Computed values

When Cu2I4Mg (P-42m) is calculated with r²SCAN + spin-orbit coupling, the Δ_SO is 0.34 eV, the SOC-induced valence-band spin splitting is 0.00 meV, the valence-band spin-splitting constant is 0.10 eV Å and the conduction-band spin splitting Δ_c is 0.00 meV.
We ran DFT-r2SCAN on KTl3Zn2F8 (P-3m1) and found that its mean Bader charge on potassium atoms is 0.88 e, its mean Bader charge on thallium atoms is 0.87 e, its mean Bader charge on zinc atoms is 1.44 e and its mean Bader charge on fluorine atoms is -0.80 e.
When Ga3Ni4SnSr2 (P-4m2) is calculated with DFT-r2SCAN, the Sn 5s orbital occupancy per atom is 1.4, the DOS-weighted average of E − E_F over occupied Sn 5s states is -7.62 eV, the Sn 5p orbital occupancy per atom is 3.0 and the DOS-weighted average of E − E_F over occupied Sn 5p states is -3.05 eV.
When Ga2O9Y4 (P2_1/c) is calculated with DFT-HSE06, the computed bandgap energy is 5.33 eV.
We ran r²SCAN+rVV10 on C4H6CuO6 (P2_1/c) and found that its K/μ is 1.28, its longitudinal sound velocity is 3.87 km s⁻¹, its transverse wave speed c_T is 2.39 km s⁻¹, its average elastic wave velocity v_m is 2.64 km s⁻¹, its θ_Debye is 381 K and its κ_ph,min is 1.1 W/(m K).
When NdRb2S4Y (P2/m) is calculated with r²SCAN+rVV10, the b-axis electron effective mass is 0.50 m_0, the electron effective mass at 6° from the a axis is 0.56 m_0 and the electron effective mass at 6° from the normal to the ab plane is 0.73 m_0.
We ran r²SCAN+U shifted to the HSE06 gap on Ni15Ti4O24 (P-3m1) and found that its ordinary index n_o at 589 nm (E ⊥ c) is 2.28 and its refractive index along the c axis at 589 nm is 2.29.
When ordered W0.25Mo0.75S2 (P-6m2) is calculated with GW (G0W0@r²SCAN), the computed bandgap energy is 1.44 eV.
We ran DFT-r2SCAN on ClF6Na3Sn2 (R-3c) and found that its K/μ is 2.00, its longitudinal sound velocity is 3.22 km s⁻¹, its transverse wave speed c_T is 1.76 km s⁻¹, its average elastic wave velocity v_m is 1.96 km s⁻¹, its θ_Debye is 228 K and its κ_ph,min is 0.57 W/(m K).
We ran DFT-r2SCAN on Co17Gd2 (R-3m) and found that its mean Bader charge on gadolinium atoms is 1.51 e and its mean Bader charge on cobalt atoms is -0.18 e.
We ran r²SCAN+U on CrGe2LiO6 (C2/c) and found that its modulus of rigidity is 58.5 GPa, its tensile modulus is 151 GPa, its Poisson's ratio (μ) is 0.29, its ρ is 4.47 g/cc, its B is 116 GPa and its universal anisotropic index is 0.57.
We ran r²SCAN shifted to the HSE06 gap on F6LiNa2Sc (P2_1/c) and found that its static refractive index n(0) is 1.42, its ε_inf is 2.01, its optical constant n at 589 nm is 1.42, its long-wavelength birefringence is 0.005, its optical anisotropy Δn (589 nm) is 0.005 and its Abbe no. is 92.
We ran DFT-HSE06 on RbGdSe2 (P63/mmc) and found that its computed bandgap energy is 2.79 eV.
When Ca2MnH6 (Fm-3m) is calculated with DFT-r2SCAN, the formation enthalpy is -0.52 eV/atom.
We ran r²SCAN+rVV10 on the 121Sb Mössbauer spectrum of AsLa6S2Sb3 (C2/m) and found that its mean IS (vs. InSb) is 1.11 mm/s.
We ran DFT-r2SCAN on S5SiY5 (C2/m) and found that its N(E_F) is 0.19 per eV per atom.